DFT results

Compound, Space group, Case, Method, Remark, Result, lab value
AlBiS2, No. 13, -, PBEsol, -, volume 21.6 Å³/atom, -
BiSb3STe5, Pm, -, SevenNet-0+D3(BJ) (machine-learned potential), -, bulk modulus 40 GPa, -
NdIr2, No. 227, -, LDA, -, net magnetic moment 1.00 μB/atom, saturation moment per atom = 0.49 μB (cubic Laves)
ordered MgS0.5Te0.5, No. 160, -, HSE06, -, theoretical band gap 2.38 eV, -
Pt2CuAl, No. 123, -, AM05, -, volume 13.5 Å³/atom, -
Ba3FeBi2O9, No. 164, under 3 GPa pressure, HSE06, -, theoretical band gap 0.00 eV, -
MgCd5S2Te4, No. 156, under 6 GPa pressure, HSE06, -, volume 28.3 Å³/atom, -
GaAl2N3, No. 44, -, r²SCAN, -, lowest optical phonon at the zone centre (negative if imaginary) 217.6 cm⁻¹; mean lattice thermal conductivity at 300 K 116.7 W/(m K); mean lattice thermal conductivity at 300 K with a single isotope of each element 122.6 W/(m K), -
K2CrH5, No. 123, -, r²SCAN, -, net magnetic moment 0.00 μB/atom, -
ordered Mg0.25Cd0.25Zn0.5Te, No. 121, -, r²SCAN, -, static dielectric constant 9.8, -
TiBr3, R-3, -, HSE06+D3(BJ), -, largest spin moment on one atom 0.910 μB, -
CoVO3, R-3, -, r²SCAN, without LO-TO splitting, highest zone-center phonon frequency 609 cm-1, -